Computed values

1. amorphous SnO2 containing an H_i defect, charge -1, as a hydroxyl whose O is bonded to Sn at 2.03 Å, Sn at 2.26 Å, with the next O 1.76 Å from H: r²SCAN (remark: a learned potential made the glass; this method's wavenumbers just missed their lab check) harmonic wavenumber of the O–H stretching mode 3260 cm^-1, d_O-H 0.989 Å, Bader charge on H 0.62 e
2. H at an interstitial site in amorphous In-W oxide (In:W = 14:1 at. ratio), charge +1, as a hydroxyl whose O is bonded to In at 2.12 Å, In at 2.22 Å, In at 2.41 Å, with the next O 1.79 Å from H: r²SCAN (remark: a learned potential made the glass; this method's wavenumbers just missed their lab check) harmonic wavenumber of the O–H stretching mode 3379 cm^-1, d_O-H 0.984 Å, Bader charge on H 0.61 e
3. H interstitial in amorphous In-Sn-Zn-O (In:Sn:Zn = 3:1:2), charge -1, as a hydroxyl whose O is bonded to Zn at 2.03 Å, In at 2.29 Å, In at 2.35 Å, with the next O 1.64 Å from H: r²SCAN (remark: a learned potential made the glass; this method's wavenumbers just missed their lab check) harmonic wavenumber of the O–H stretching mode 2976 cm^-1, d_O-H 1.002 Å, Bader charge on H 0.61 e
4. H at an interstitial site in amorphous In-Y oxide (In:Y = 5:1 at. ratio), charge -1, as a hydroxyl whose O is bonded to In at 2.17 Å, Y at 2.25 Å, with the next O 1.82 Å from H: r²SCAN (remark: a learned potential made the glass; this method's wavenumbers just missed their lab check) harmonic wavenumber of the O–H stretching mode 3257 cm^-1, d_O-H 0.988 Å, Bader charge on H 0.59 e
5. interstitial H in amorphous Ga-Sn-Zn oxide (Ga:Sn:Zn = 1:2:4), charge -1, as a hydroxyl whose O is bonded to Ga at 1.98 Å, Zn at 1.99 Å, with the next O 2.28 Å from H: r²SCAN (remark: a learned potential made the glass; this method's wavenumbers just missed their lab check) harmonic wavenumber of the O–H stretching mode 3712 cm^-1, d_O-H 0.966 Å, Bader charge on H 0.55 e